DFT results

We ran r2SCAN+rVV10//rev-vdW-DF2 on decomposition of adsorbed (CH3)2NNH2 to adsorbed N(CH3)2 and adsorbed NH2 on Ru(0001) with 5.9 preadsorbed Cl atoms per nm² (surface cell area 1.02 nm²) (remark: the same calculation in rev-vdW-DF2 missed its lab check on clean surfaces' barriers) and found that its energy barrier for the surface reaction from the adsorbed initial state is 0.67 eV and its E_TS(covered) − E_TS(clean), both relative to the gas phase is 0.67 eV. When the surface reaction Hf(NH)I_ads → HfI_ads + NH_ads at the Hf/N-terminated (100) surface of HfN is calculated with r2SCAN+rVV10//rev-vdW-DF2 (remark: the same calculation in rev-vdW-DF2 missed its lab check; the saddle is mainly another motion than the bond's breaking), the energy barrier for the surface reaction from the adsorbed initial state is 2.82 eV. We ran optB88-vdW//rev-vdW-DF2 on the step in which adsorbed cyclo[C(CH2CH3)(SiCl3)CHCHCHCH] gives up Cl to the mixed Ni/Si-terminated NiSi(010) surface (axes b < a < c), leaving cyclo[C(CH2CH3)(SiCl2)CHCHCHCH]* (remark: the same calculation in rev-vdW-DF2 missed its lab check) and found that its energy barrier for the surface reaction from the adsorbed initial state is 1.36 eV and its saddle-point energy with respect to the gaseous reactant is -0.75 eV. We ran r2SCAN+rVV10//rev-vdW-DF2 on the reaction Ir(CH2CHCHCH)(Cp)* → Ir(Cp)* + CH2CHCHCH* on Ir(100) (remark: the same calculation in rev-vdW-DF2 missed its lab check) and found that its energy barrier for the surface reaction from the adsorbed initial state is 0.38 eV. We ran rev-vdW-DF2 on decomposition of adsorbed RhCl(CO)2 to adsorbed RhCl(CO) and adsorbed CO on Rh(211) with 5.6 preadsorbed Al atoms per nm² (surface cell area 1.07 nm²) (remark: this method missed its lab check on clean surfaces' barriers; a ligand is bound by another atom than usual; an adsorbed state may be short-lived; it may split as it lands) and found that its energy barrier for the surface reaction from the adsorbed initial state is 0.06 eV. We ran RPBE//rev-vdW-DF2 on HCOOH* → HCOO* + H* on Mo(110) precovered with 4.5 N(CH3)2/nm² (surface cell area 1.12 nm²) (remark: the layer rearranges into a higher form than its reference, and a lower one may exist; the barrier may be too high, as the path starts above the reactants' lowest state; the reactant is unbound in this method, so this means little) and found that its energy barrier for the surface reaction from the adsorbed initial state is 0.26 eV. When loss of the acetylacetonate ligand from Al(acac)(CH3)* giving Al(CH3)* + acac* on Al-terminated NiAl(100) (acac: acetylacetonate) is calculated with optB88-vdW//rev-vdW-DF2 (remark: the same calculation in rev-vdW-DF2 missed its lab check), the energy barrier for the surface reaction from the adsorbed initial state is 1.05 eV. When the reaction SiH3Cl* → SiH3* + Cl* on Si-terminated CoSi2(111) precovered with 3.6 CO per nm² (1.12 nm² cell) is calculated with r2SCAN+rVV10//rev-vdW-DF2 (remark: the same calculation in rev-vdW-DF2 missed its lab check on clean surfaces' barriers), the energy barrier for the surface reaction from the adsorbed initial state is 0.81 eV, the E_a,rev (from separately adsorbed products) is 1.34 eV, the saddle-point energy with respect to the gaseous reactant is 0.43 eV and the E_TS(covered) − E_TS(clean), both relative to the gas phase is -0.08 eV.